We ran HSE06 + SOC on holes in CsGaHP3O10 (C2) (remark: The holes are so heavy that they may hop rather than move in bands, which the calculation assumes) and found that its maximum power factor divided by relaxation time at 300 K is 9.5 ×10¹⁰ W/(m K² s), its maximum power factor divided by relaxation time at 600 K is 9.2 ×10¹⁰ W/(m K² s) and its maximum power factor divided by relaxation time at 900 K is 10 ×10¹⁰ W/(m K² s).
When positive charge carriers (holes) in Hf1 N2 Zn1 (I-42d, tetragonal) is calculated with r2SCAN + SOC, the thermoelectric power (TEP) at 300 K with doping of 1e+18 per cubic centimetre is 712 μV/K, the thermoelectric power (TEP) at 300 K with doping of 1e+19 per cubic centimetre is 514 μV/K, the thermoelectric power (TEP) at 300 K with doping of 1e+20 per cubic centimetre is 323 μV/K and the thermoelectric power (TEP) at 300 K with doping of 1e+21 per cubic centimetre is 153 μV/K.
We ran r2SCAN + SOC on PbTi2O6 (C2/m) (remark: The undoped crystal's own electrons and holes change the coefficient by 10 μV/K or more up to 10¹⁸ per cm³ at 900 K, and the second set's often at heavier doping and lower temperature too. Those values hang on the gap, and on giving electrons and holes the same relaxation time. r2SCAN usually makes a gap too narrow. HSE06 gives these bands a gap of 2.24 eV) and found that its intrinsic thermopower at 900 K is -431 μV/K.
We ran r2SCAN + SOC on electron transport in Se2 Te1 (P2_1, monoclinic) (remark: The undoped crystal's own electrons and holes change the coefficient by 10 μV/K or more up to 10¹⁹ per cm³ at 900 K, and the second set's often at heavier doping and lower temperature too. Those values hang on the gap, and on giving electrons and holes the same relaxation time. r2SCAN usually makes a gap too narrow. HSE06 gives these bands a gap of 1.25 eV) and found that its thermoelectric power (TEP) at 600 K with doping of 1e+18 per cubic centimetre is -634 μV/K, its thermoelectric power (TEP) at 600 K with doping of 1e+19 per cubic centimetre is -438 μV/K, its thermoelectric power (TEP) at 600 K with doping of 1e+20 per cubic centimetre is -251 μV/K and its thermoelectric power (TEP) at 600 K with doping of 1e+21 per cubic centimetre is -92 μV/K.
We ran r2SCAN on Bi1 Gd1 O4 (P2_1/c, monoclinic) (calculated at 300 K) and found that its ω at 50% κ_ph accumulation (100 nm grains) is 62 cm⁻¹ and its ω at 90% κ_ph accumulation (100 nm grains) is 216 cm⁻¹.
We ran r2SCAN + SOC on Ag2 O2 Pd1 (Immm, orthorhombic) (remark: The undoped crystal's own electrons and holes change the coefficient by 10 μV/K or more up to 10¹⁸ per cm³ at 300 K, up to 10²⁰ at 600 K and up to 10²⁰ at 900 K, and the second set's often at heavier doping and lower temperature too. Those values, of which some even have their sign reversed, hang on the gap, and on giving electrons and holes the same relaxation time. r2SCAN usually makes a gap too narrow. HSE06 gives these bands a gap of 1.10 eV) and found that its intrinsic carrier concentration at 300 K is 2.9e+17 cm⁻³, its intrinsic carrier concentration at 600 K is 1.1e+19 cm⁻³ and its intrinsic carrier concentration at 900 K is 5.1e+19 cm⁻³.
When electron transport in Hf1 S1 Se1 (P3m1, trigonal) is calculated with r2SCAN + SOC (remark: The undoped crystal's own electrons and holes change the coefficient by 10 μV/K or more up to 10¹⁸ per cm³ at 900 K, and the second set's often at heavier doping and lower temperature too. Those values hang on the gap, and on giving electrons and holes the same relaxation time. r2SCAN usually makes a gap too narrow. HSE06 gives these bands a gap of 1.28 eV), the thermoelectric power (TEP) at 600 K with doping of 1e+18 per cubic centimetre is -700 μV/K, the thermoelectric power (TEP) at 600 K with doping of 1e+19 per cubic centimetre is -503 μV/K, the thermoelectric power (TEP) at 600 K with doping of 1e+20 per cubic centimetre is -308 μV/K and the thermoelectric power (TEP) at 600 K with doping of 1e+21 per cubic centimetre is -134 μV/K.
When anti-NiAs-type NbN (calculated at 600 K) is calculated with r2SCAN (remark: metallic, and in good metals electrons carry most of the heat; by r2SCAN, their part is 41 W/(m K) at 300 K; the lattice part leaves out scattering by electrons, so may be too high), the lattice component of thermal conductivity (κ_l) is 60 W/mK, the k_L (no isotope scattering) is 60 W/mK, the κ_L at 100 nm grain size is 32 W/mK, the lattice thermal diffusivity is 17 mm²/s, the volumetric heat capacity at constant volume is 3.58 MJ/(m³ K) and the anharmonic phonon linewidth as a percentage of phonon frequency (weighted by heat capacity) is 0.74.